- alpha-gallium(III) nitride, (Mn_Ga–Be_i) defect complex, charge +1, spin 5/2, about Cs symmetry, nucleus: Ga with 4 N at 1.88 to 2.03 Å and 1 Be at 2.27 Å, 3.6 Å from the atom with the most spin, mean of 2 alike: PBEsol on HSE06 geometries ⁶⁹Ga quadrupole coupling constant 36.8 MHz, atomic spin population (Voronoi partitioning) 0.010 electrons